Simulation summary

DFT-PBEsol run on SrCd2Ge2 (I4/mmm), antimony incorporated on the germanium sublattice (Sb_Ge), substituted fraction x = 1/10 finished: substitution energy = 0.07 eV